First-principles data

When Mg3ZnO4 (space group P4/mmm) is calculated with hybrid DFT (HSE06), the calculated band gap is 4.53 eV.

When ZrO2: monoclinic ZrO2 with 3 C and 1 H added, and 2 O removed, in charge state +1, structure 0714e2 is calculated with DFT (r2SCAN), the ΔE vs. initial structure is -6.03 eV.

When UNpO₆ (space group Fmmm, #69) is calculated with DFT (r2SCAN) (remark: the magnetic order is undecided), the net spin moment is 0.12 μB per atom.

When Ni₂RhZn₂ (space group C2/m, #12) is calculated with DFT (r2SCAN), the net spin moment is 0.00 μB per atom.

When LaTaC2 (space group R-3m) is calculated with DFT (r2SCAN), the mass per unit volume is 9.78 g/cc, the energy above the lowest-energy combination of other phases is 193 meV atom⁻¹, the cohesive energy (E_coh) is 7.08 eV/atom and the N(E_F) is 0.25 per eV per atom.

When UWO₆ (space group R3̄, #148) is calculated with DFT (r2SCAN), the mass per unit volume is 7.24 g/cc and the cohesive energy (E_coh) is 6.53 eV/atom.

When BiBrCl₆ (space group C2, #5) is calculated with DD-RSH-CAM with spin-orbit coupling, the calculated band gap is 3.75 eV.

In the lab, CoP2 (monoclinic, P21/c) shows a density of 5.08 g/cm³ (300 K). When CoP2 (space group Pa-3) is calculated with DFT (r2SCAN), the mass per unit volume is 5.06 g/cc, the energy above the lowest-energy combination of other phases is 253 meV atom⁻¹, the cohesive energy (E_coh) is 4.10 eV/atom and the N(E_F) is 0.96 per eV per atom.